Computed values

Calculations on a W-on-Hf substitution in m-HfO₂ (charge -2, spin 1, about C1 symmetry, nucleus: O with 3 Hf at 2.06 to 2.13 Å, 2.8 Å from the atom with the most spin) with hybrid DFT (HSE06) (remark: this charge is never the stable one) yield a smallest-magnitude principal value of the ¹⁷O hyperfine tensor of -10.9 MHz, an intermediate-magnitude principal value of the ¹⁷O hyperfine tensor of -11.4 MHz, a largest-magnitude principal value of the ¹⁷O hyperfine tensor of -14.9 MHz and a core spin-polarisation contribution to A_iso(¹⁷O) of 0.77 MHz.
With r²SCAN + Boltzmann transport with a constant mean free path, we obtain for Mg₂Hg (#62) (r2SCAN structure, axes b < a < c) (remark: not checked against measurements) a transverse orbital magnetoresistance Δρ/ρ at Bλ = 100 T nm (averaged over three axes) of 4.8 %, a transverse orbital magnetoresistance Δρ/ρ at Bλ = 1000 T nm (averaged over three axes) of 86 %, an orbital Δρ/ρ (B ∥ I, three-axis average, Bℓ = 100 T nm) of 2.7 % and an orbital Δρ/ρ (B ∥ I, three-axis average, Bℓ = 1000 T nm) of 37 %.
With HSE06 on r²SCAN geometries, we obtain for a Zn atom (bonded to 4 O; 3.18 Å from the defect) at interstitial H (charge -1; as H on metal; nearest metals In at 1.8 Å, In at 1.9 Å, In at 2.6 Å, Zn at 3.2 Å and In at 3.6 Å) in melt-quenched amorphous InGaZnO₄ (quench rate 270 K/ps) (remark: such values missed their lab check; a learned potential made the glass; usually not the lowest form at this charge; the sign means little, as η is near 1) a zinc-67 quadrupolar coupling C_Q of 23.0 MHz.
With DD-RSH-CAM, we obtain for interstitial C in ceria (CeO2) (Fm-3m) (remark: a lower state may be missing; this method missed its lab check on levels) an emission FWHM at 300 K for hole capture in charge state +3 of 0.75 eV.
Calculations on the aqueous cleavage of the Si-O bond of Si(OH)F2-OSiH3 (a cluster model of SiO2) by HF with HCl (3 further explicit waters, etchant at 1 mol/L, its parts already together, associative path) with ωB97M-V/C-PCM//B3LYP-D4 (remark: this method missed its lab check) yield a G_rel of the reactant complex (RC) at 25 °C, with the infinitely separated reactants set to zero of 23.6 kJ/mol, a ΔG‡(TS1) vs. separated reactants (Si–F formation + H transfer, 25 °C) of 53.2 kJ/mol, a ΔG of the adduct intermediate with respect to the separate reactants at 25 °C of 40.2 kJ/mol, a Gibbs free energy ΔG at 25 °C of the second transition state, in which the Si–O bond breaks and H is transferred, referenced to infinitely separated reactants of 44.0 kJ/mol and a G_rel of the product complex (25 °C, reference: infinitely separated reactants) of 17.5 kJ/mol.
With optB88-vdW//rev-vdW-DF2, we obtain for the reaction CH3CH(CH2)NC(CH3)NCH(CH3)CH3* → CH3CH(CH3)NC(CH3)NC(CH2)CH3* + H* on Co/Si-terminated CoSi(100) (remark: not checked against measurements) a reaction energy with each species adsorbed separately of -0.02 eV.
With B3LYP-D4/C-PCM with no outer waters, we obtain for [Pd(NH₃)(OH)(H₂O)₂]⁺ in aqueous solution (square planar, singlet) a harmonic wavenumber of the highest-frequency mode of 3797 1/cm.
Calculations on gaseous IrMe(CO)⁺ (cation of: carbonyl(methyl)iridium) with ωB97M-V//ωB97X-D3(BJ) yield a ground state multiplicity M of 2.
With RPBE, we obtain for Ta at the coincidence interface of Ru(0001) with β-Si₃N₄(0001) (one solute atom per 1.58 nm², matched at 25:3 surface cells, rotated by 30°, Si3N4 strained by 2.6% and 2.6%) (remark: not checked against measurements; an idealized interface, with no sites tried inside the Si3N4) a segregation energy at the most stable site, relative to a substitutional site in bulk Ru (negative = favorable segregation) of -1.06 eV.
With rev-vdW-DF2, we obtain for multilayer MoSe₂ (N = 4) with an AbA–CaC–AcA–CbC stacking arrangement (sites lettered from the bottom, anions in capitals) (remark: not checked against measurements) a vdW gap d_vdW between layers 1 and 2 from the bottom (atomic plane to atomic plane) of 3.156 Å, a vdW gap d_vdW between layers 2 and 3 from the bottom (atomic plane to atomic plane) of 3.166 Å and a vdW gap d_vdW between layers 3 and 4 from the bottom (atomic plane to atomic plane) of 3.156 Å.
Calculations on perovskite-type BaTiO₃ in which calcium replaces 2 of the barium atoms in 8 formula units (one quasi-random cell, stress-free, space group P4mm, pseudocubic axes a ≤ b ≤ c) with DFT (LDA) (remark: the same calculation in PBEsol on the r2SCAN+rVV10 structure missed its lab check) yield an ion-clamped dielectric constant in the a direction of 6.38, an electronic dielectric constant ε∞ along b of 6.38 and a high-frequency dielectric constant along c of 5.80.
With ωB97M-V//ωB97X-D3(BJ), we obtain for the gas-phase dissociation RuHCl3⁻ → RuCl3⁻ + H (remark: not checked against measurements; a ground state's spin is unsure) a 0 K dissociation energy of 1.99 eV.
With CCSD(T)//ωB97M-V, we obtain for the gas-phase reaction BiI3 + H2O → BiI2(OH) + HI (remark: not checked against measurements; the saddle lies below the separated products; the barrier from the reactants' complex may be much higher) a ΔH‡ (298 K), one step, relative to separated reactants of 80.3 kJ/mol.
Calculations on the reaction CH3O* → HCHO* + H* on Si-terminated ZrSi2(021) (axes c < a < b) with optB88-vdW//rev-vdW-DF2 (remark: not checked against measurements) yield a reaction energy with each species adsorbed separately of 0.40 eV.
With RPBE//rev-vdW-DF2, we obtain for Pt(cyclo[CCHCHCHCH])(CH3)3 adsorbed on Si-terminated PtSi(011) (axes b < a < c) (remark: the same calculation in rev-vdW-DF2 missed its lab check) a formation energy w.r.t. Pt(s) + CH₄(g) + H₂(g) of 9.84 eV.
Calculations on the reaction HCHO* → CH2* + O* on Al/Ir-terminated IrAl(110) with optB88-vdW//rev-vdW-DF2 (remark: not checked against measurements) yield a reaction energy with each species adsorbed separately of -0.39 eV.
Calculations on the aqueous conversion of [Cu(C3H10N2)(H2O)3]²⁺ (square pyramidal, doublet, ligand bound by 2 amine N) to [Cu(C3H10N2)(H2O)2]²⁺ (square planar, doublet, ligand bound by 2 amine N) (balanced by liquid water; ligand, in any protonation state: 1,3-diaminopropane) with LC-ωPBE-D3(BJ)/SMD//B3LYP-D4 with no outer waters (remark: not checked against measurements; a structure keeps a stray imaginary mode) yield a ΔG° at 25 °C of 8.1 kJ/mol.
Calculations on calcium- and hafnium-codoped wurtzite GaN, with 16.7% and 16.7% of cation sites occupied, respectively (stress-free, one quasi-random Ga32Ca8Hf8N48 cell) with HSE06 on r²SCAN+rVV10 geometries (remark: this method missed its lab check) yield a calculated VBM–CBM gap (counting any defect levels) of 2.46 eV.
Calculations on LiCaSn (#187) (r2SCAN structure) with DFT (r2SCAN) yield a ρ₀λ product along a (constant mean free path approximation) of 31.7 ×10⁻¹⁶ Ω m², a ρλ along the c axis at constant λ of 45.1 ×10⁻¹⁶ Ω m² and a resistivity-mean free path product ρλ in the constant-λ approximation (from the orientationally averaged conductivity) of 35.1 ×10⁻¹⁶ Ω m².
With r²SCAN + Landauer transport, we obtain for O at the asymmetric 82° grain boundary (-1 3 -2)/(-1 0 1) in C54 TiSi2 (lowest arrangement found, 4.97 solute atoms per nm², with a the shortest axis and c the longest) (remark: this method missed its lab check on pure metals' clean boundaries; the solute changed the boundary's structure; a lower structure may exist) a ΔγGB (specific resistance change from the clean GB) of 0.4 fΩ m², an AR of 2.41 fΩ m², a mean electron reflection probability for incidence from the (1̄ 3 2̄) grain of 60.1 %, a mean electron reflection probability for incidence from the (1̄ 0 1) grain of 61.0 % and a G/A (Landauer) of 0.2513 ×10¹⁵ S/m².
Calculations on the aqueous cleavage of the Si-Si bond of SiH(OH)-Si on an edge of a ten-atom cage cut from silicon and capped with H, as on a (100) face (a cluster model of silicon) by OH⁻ (3 further explicit waters, etchant at 1 mol/L, an alternative to the lowest path found, direct path with no adduct) with LC-ωPBE-D3(BJ)/SMD//B3LYP-D4 (remark: this method missed its lab check) yield a ΔG‡ at 25 °C (maximum rise in G from the reactants or any prior minimum) of 68.0 kJ/mol.
Calculations on the gas-phase oxidative addition of SiH₄ to Co(CH₂CHCH₂)(CO)₂ to form CoH(CH₂CHCH₂)(SiH₃)(CO)₂ with CCSD(T)//ωB97X-D3(BJ) (remark: the same calculation in ωB97M-V missed its lab check on transition metals' reaction enthalpies; a large T1 diagnostic; the bond is only partly broken in the product) yield a ΔH_rxn at 298 K of -41.7 kJ/mol.
With transition-state theory on r²SCAN+rVV10, we obtain for the reaction CoCp2 → Co(C5H5)* + C5H5* (CoCp2 = bis(cyclopentadienyl)cobalt) at a full inhibitor layer of aniline (bound by aniline → C6H6N* + ½ H2; 5.4 per nm²) on bare copper(111) (1.48 nm² cell, gas at 10 Pa) (remark: not checked against measurements; a surface atom is drawn up, over an unknown barrier; from a constrained structure, not a true saddle; the final products' energy is unknown; with estimated vibrations) a log10 of the net turnover frequency in s⁻¹ at 150 °C, neglecting competing reactions of -41.8, a log10 of the net turnover frequency in s⁻¹ at 250 °C, neglecting competing reactions of -33.8 and a log10 of the net turnover frequency in s⁻¹ at 350 °C, neglecting competing reactions of -28.3.
Calculations on the contact between the (111) face of face-centered cubic iridium and the (110) face of WSi₂ in space group C11b (listed from the bottom up, matched at 3:1 surface cells, strained by up to 2.3%, close-packed rows parallel) with DFT (r2SCAN) (remark: an idealized interface) yield a Bader charge per area on the lower Ir (positive = electron loss) of -7.3 e/nm² and a Q_Bader/A of the upper WSi₂ of 7.3 e/nm².
Calculations on Ar in an interstitial position in Cu₂O (#224) with DD-RSH-CAM (remark: this charge state isn't settled) yield a closest argon–copper distance, charge state 0 of 2.43 Å.
With PBE0-D3(BJ)//ωB97X-D3(BJ), we obtain for the gas-phase ion-pair formation e⁻ + SiCl2(OSiMe3) → SiCl2⁻ + OSiMe3⁺ (rearranged) + e⁻ (remark: not checked against measurements) a reaction threshold energy from thermochemistry at 0 K of 8.64 eV.
Calculations on a Si atom (in C3H9Si; bonded to 3 C, and to N of the surface) of the adsorbed product of the step N-H* + SiMe3(NMe2) → N-SiMe3* + HNMe2 on Si(100)-(2×1):H,NH₂ with one of each on every dimer and all NH₂ along the same edge of the row (coverage 0.85 per nm²) with PBEsol ΔSCF on r²SCAN+rVV10 geometries (remark: not checked against measurements; the product may have lower forms) yield a Si 2p3/2 core-level shift (CLS) referenced to Si with one N and 3 C neighbors in the free SiMe3(NMe2) molecule of -1.11 eV.
With r²SCAN+rVV10, we obtain for the reaction Si-Si + HF → Si-F + H-Si of one molecule with one Si-Si bond in a-SiC:H (42 at.% H, Si₄₀C₄₄H₆₀) (at one 2.4 Å bond picked as typical, with the attacked Si bonded to 1 H, 1 C and 2 Si, and the leaving Si to 3 C and 1 Si at angles of 89°, 111° and 119° to the bond, before the molecule comes) (remark: the glass is a bond-switching model) a net Bader charge of the silicon atom under attack of 1.09 e and an atoms-in-molecules (AIM) net charge of the leaving silicon of 2.21 e.
Calculations on thermal ALD of Co on Co(0001) using CoCl₂ and H₂ (doses: 10 Pa for 2 s then 100 Pa for 10 s, with 5 s purges) with a mean-field microkinetic model on rev-vdW-DF2 (worse than guessing on published processes) (remark: this model missed its lab check; growth may be false or begin too cold, as the functionals may put it too far downhill; no growth of Co; that may be false, as this functional puts deposition too far uphill; growth may be false, as a reactant would probably just condense) yield a net Co deposition per ALD cycle at 100 °C of 0.00 atoms/nm².
Calculations on Ir(111) under a methylated silica monolayer that faces it with 2 metal-bound oxygens and 2 hydroxyl groups per Si8O12 cell (a model of a low-k dielectric) with DFT (r2SCAN) (remark: not checked against measurements; an idealized interface) yield an energy gained as the hydroxylated monolayer bonds to the metal and releases H2 (positive if favorable) of -0.038 J/m².
Calculations on the reaction CH3* → CH3(g) (desorption of a radical) at a surface Si atom on otherwise H-covered (112̄0) surface of 4H-SiC (a neighbouring C bears H, 1.07 nm² cell) with rev-vdW-DF2//r²SCAN+rVV10 (remark: not checked against measurements) yield an energy cost of desorption of 3.72 eV.
Calculations on a Ga-on-Si substitution in low quartz (SiO₂) (in its lowest form at each charge) with hybrid DFT (HSE06) (remark: the supercell may bias an open shell's anisotropy; not checked against measurements) yield a (0/-1) charge transition level above the VBM at -1.5% hydrostatic volume change of 1.383 eV, a (0/-1) charge transition level above the VBM at +1.5% hydrostatic volume change of 1.380 eV, an ε(0/-1) − E_VBM at -2% biaxial (001) strain of 1.380 eV, an ε(0/-1) − E_VBM at +2% biaxial (001) strain of 1.373 eV, a (0/-1) charge transition level above the VBM at -1% strain under uniaxial stress along [100], most favorable defect orientation of 1.381 eV and a (0/-1) charge transition level above the VBM at +1% strain under uniaxial stress along [100], most favorable defect orientation of 1.372 eV.